DFT results

compound  space group  method  result
SeO₂  P2₁2₁2₁  the Bethe-Salpeter equation (on r²SCAN's bands)  binding energy of the lowest singlet exciton by the Bethe-Salpeter equation 0.990 eV; height of the first bright exciton above the lowest singlet 12 meV; separation of the lowest singlet from the first that isn't dark 12 meV; total oscillator strength of the first bright exciton 2.07 per nm³; best-polarised oscillator strength of the first bright exciton 6.2 per nm³; height of the lowest singlet exciton above the lowest triplet 396.1 meV
Sc2ZrB4S  P-6m2  r2SCAN  volume 11.9 Å³ per atom
NaDyTi2O6  P21/m  a symmetry test for piezoelectricity  size of the longitudinal piezoelectric coefficient d along c 0.0 pC/N; largest coupling of a longitudinal thickness vibration 0.0 %; largest longitudinal piezoelectric strain coefficient 0.0 pC/N; largest longitudinal piezoelectric stress coefficient 0.00 C/m²; largest transverse coefficient e31,f of a clamped film 0.00 C/m²; largest longitudinal piezoelectric voltage coefficient 0 mV m/N
LuY₃C₄Cl₄  Cm  r²SCAN+rVV10, from the Fermi surface  mean plasma frequency 3.98 eV
Cs₂Ge₂Br₃Cl₃  P3m1  DD-r²SCANH with spin-orbit coupling  calculated band gap 5.07 eV
Ni3InGa2  P6/mmm  r2SCAN  density 8.06 g/cm³; cohesive energy 4.02 eV/atom; states at Fermi level 0.446 per eV per atom
BaMo₂As₂  P6̄m2  r²SCAN+rVV10  formation energy -0.65 eV per atom
W₂Te₃O₁₅  R3̄c  r2SCAN  formation energy -1.47 eV per atom